Simulation summary

the gas-phase dissociative electron attachment e⁻ + NbOCl → NbO + Cl⁻ by CCSD(T)//ωB97X-D3(BJ) (remark: not checked against measurements; some of this molecule's thresholds have a large triples correction) → thermochemical onset at 0 K 0.92 eV
C2LuNi (space group Amm2), r2SCAN structure, axes a < b < c by LAK + Boltzmann transport with a constant mean free path (remark: not checked against measurements; the lattice has imaginary phonons at 295 K in one or more functionals) → orbital MR (B ⊥ I, Bλ = 100 T nm, three-axis average) 0.44 %, orbital MR (B ⊥ I, Bλ = 1000 T nm, three-axis average) 19 %, ordinary (orbital) longitudinal magnetoresistance averaged over three axes at a field–mean-free-path product of 100 T nm 0.18 %, ordinary (orbital) longitudinal magnetoresistance averaged over three axes at a field–mean-free-path product of 1000 T nm 10 %
the aqueous conversion of [Cu(C4H4O6)(H2O)2]⁻ (roughly seesaw, singlet, ligand bound by 2 alcohol OH, protonated at coordinated alcohol O ×2) to [Cu(C4H4O6)(H2O)2]⁻ (seesaw, singlet, ligand bound by 1 alcohol OH and 1 carboxyl O, protonated at alcohol O and coordinated alcohol O), ligand, in any protonation state: L-tartrate by ωB97M-V/SMD//B3LYP-D4 with no outer waters (remark: not checked against measurements) → standard Gibbs energy change (ΔG°, 25 °C) -2.3 kJ/mol
α-cristobalite SiO2(101) with 4.9 single silanols per nm², band of the bend of OH bonded to Si (mixed with the Si-O stretch of OH bonded to Si; motion of the slab's own bonds; the highest in wavenumber of 3 such; one mode per cell) at the reacting site after the step Hf-O-H* + ZrCl4 → Hf-O-ZrCl3* + HCl (earlier: HfCl4 binds at O-H and loses Cl as HCl, then H2O replaces the grafted group's Cl with OH, releasing HCl (three times)), 1.6 nm² cell by r2SCAN+rVV10 (remark: not checked against measurements; the product may have lower forms) → IR intensity per cell with the field normal to the surface 1.5 km/mol
Cu (space group Fm-3m), free-standing 0.57 nm diameter [111] nanowire, 14 atoms per repeat, 300 K, current along the wire by DFT (r2SCAN) (remark: not checked against measurements) → ballistic conductance at E − EF = -0.2 eV 3.83 G₀, ballistic conductance at E − EF = -0.1 eV 2.75 G₀, ballistic conductance at E − EF = +0.1 eV 2.10 G₀, ballistic conductance at E − EF = +0.2 eV 2.92 G₀
wurtzite AlN, Co_Al by DD-RSH-CAM (remark: this method missed its lab check on levels) → ZPL (e⁻ capture at q = 0) 3.89 eV, lattice relaxation energy for electron capture by the 0 charge state 0.77 eV, average phonon energy ⟨ħω⟩ for electron trapping at a defect of charge 0 91 meV, Huang–Rhys factor (lower bound) for electron capture in the 0 charge state 8.5, classical electron capture barrier for charge state 0 3.15 eV, free-to-bound emission peak (radiative electron capture, initial q = 0) 3.12 eV
amorphous HfO2 film surface carrying 6.7 fluorine atoms per nm², etch step HBr(g) → Br (on 1 Hf) + H (on 1 O) (HBr splitting its H-Br bond, starting over Hf and O), 1.19 nm² cell by RPBE//r2SCAN+rVV10 (remark: not checked against measurements; one patch of a glass that a learned potential made; the surface is metastable, as it has a lower form) → reactant adsorption energy before reaction (negative means binding) 0.04 eV, ΔE from the separated reactants to the product -0.43 eV
gaseous CdCl2, name: cadmium dichloride by binary-encounter-Bethe (BEB) theory on Hartree-Fock orbitals with an ωB97M-V threshold (remark: not checked against measurements) → total ionisation cross section σ_ion for 100 eV electrons 9.93 Å², total ionisation cross section σ_ion for 200 eV electrons 7.99 Å², total ionisation cross section σ_ion for 500 eV electrons 4.80 Å², total ionisation cross section σ_ion for 1000 eV electrons 2.95 Å²